Calculated properties

Compound & Method & ΔE vs. binaries [meV atom⁻¹] \\
\hline
4H-C drift layer (6 µm, 5e16 cm⁻³ doping) & DFT-PBEsol & 9.4 \\
1.4 µm of Ga3InP4, doped to 3e16 cm⁻³ & DFT-PBEsol & 21.0 \\
10 µm of 3C-BN, doped to 2e15 cm⁻³ & DFT-PBEsol & 0.0 \\
SiC (2H polytype, 20 µm layer, dopant conc. 2E+15 cm⁻³) & DFT-PBEsol & 0.6 \\
BN (2H polytype, 30 µm layer, dopant conc. 2E+15 cm⁻³) & DFT-PBEsol & 16.4 \\
Ga3InAs4 at +1.6% strain & DFT-PBEsol & 17.3 \\